Calculated properties

LaPtCuIn2 (P4/nmm) was studied in r2SCAN, where its V/N equals 22.2 A^3/atom.
Within r2SCAN+rVV10, LaUO2I2 (P4mm, No. 99) is found to have a V/N of 25.6 A^3/atom.
Y5Se6 (C2/m) was studied in r2SCAN+rVV10, where its V/N equals 25.4 A^3/atom.
Within r2SCAN, BaAg2HfF8 (P2/m) is found to have a V/N of 16.2 A^3/atom.
Ti2Pt2Cu2ZnAl (P-4m2, No. 115) was studied in r2SCAN, where its V/N equals 14.2 A^3/atom.
CdTiTeO6 (P-31c, No. 163) was studied in r2SCAN, where its V/N equals 12.3 A^3/atom.
NiRu2Ir6 (C2/m) was studied in r2SCAN, where its V/N equals 13.7 A^3/atom.
Within r2SCAN, TmWO4Cl (P-1) is found to have a V/N of 16.9 A^3/atom.
the dysprosium nickel aluminum sulfide Dy3NiAlS7 (P6_3, No. 173) was studied in r2SCAN, where its V/N equals 20.2 A^3/atom.
Within r2SCAN+rVV10, the cerium yttrium telluride CeYTe3 (Cmcm, No. 63) is found to have a V/N of 33.2 A^3/atom.
Within r2SCAN, intermetallic Sc3CrRu4 (P4/mmm, No. 123) is found to have a V/N of 15.4 A^3/atom.
Within r2SCAN, intermetallic Y7Au3 (P6_3mc, No. 186) is found to have a V/N of 28.2 A^3/atom.
Within r2SCAN+rVV10, GaGe2Sb (I-42d, No. 122) is found to have a V/N of 25.7 A^3/atom.
Within r2SCAN, the barium yttrium platinum oxide Ba8Y3Pt4O18 (Pm-3m, No. 221) is found to have a V/N of 17.9 A^3/atom.
the calcium hafnium tin nitride Ca2HfSnN4 (P2/m, No. 10) was studied in r2SCAN, where its V/N equals 13.1 A^3/atom.
Within r2SCAN, intermetallic Ta6NiAl2 (P-62m, No. 189) is found to have a V/N of 16.7 A^3/atom.